Simulation summary

formula & space group & case & theory & result \\
\hline
SrAuSn3 & I4mm & - & r²SCAN & E_f -0.45 eV per atom \\
K4GaI5 & I4 & same cell size and shape as Rb4GaI5 & GGA-PBEsol & calculated lowest direct band-gap energy E_dir 3.197 eV \\